DFT results

According to DFT (PBEsol), Cr substituting for Mo (site 1 of 3) in Mo3Ru6Co (space group P3m1) (16.7% Cr) (remark: doubtful) has a density of states within about 0.4 eV of the Fermi energy of 1.031 states/eV per atom and a total spin magnetic moment of the cell of 2.661 μB.
According to DFT (PBEsol), a neutral H interstitial in TiNbAl6 (space group C2/m) (24-atom cell) has a density of states within about 0.4 eV of the Fermi energy of 0.261 states/eV per atom.
At the PBE+D3(BJ) level, ordered Zr$_{0.5}$Ti$_{0.5}$Cl$_3$ (space group P-31m) (remark: doubtful) shows a density of states within about 0.4 eV of the Fermi energy of 0.380 states/eV per atom and a degree of spin polarisation around E$_F$ of 60.35 %.
According to DFT (r2SCAN), the Th-Cd-Cu compound Th$_4$CdCu (space group I422) has a density of states within about 0.4 eV of the Fermi energy of 1.109 states/eV per atom and an energy relative to the composition-weighted average of Th$_2$Cu and Th$_2$Cd in their I4/mcm forms of 36.02 meV/atom.
At the DFT (PBE) level, Na substituting for Ca in Ca3NbO4 (space group Pm-3m) (1 in 12) shows a density of states within about 0.4 eV of the Fermi energy of 0.382 states/eV per atom.
At the TPSS level, the Fe-Co-Pt-Ni compound FeCoPtNi (space group Cm) shows a density of states within about 0.4 eV of the Fermi energy of 0.872 states/eV per atom, a degree of spin polarisation around E$_F$ of -50.82 % and a highest spin moment of any atom of 2.751 μB.
According to DFT (r2SCAN), a $\mathrm{Ru_{Al}}$ (q = 0) center in L21 NbRu$_2$Al (32-atom cell) has a density of states within about 0.4 eV of the Fermi energy of 0.292 states/eV per atom.
According to DFT (PBE), a $\mathrm{Cu_{Al}}$ center in B2 AlRh (1 in 16) has a density of states within about 0.4 eV of the Fermi energy of 0.234 states/eV per atom.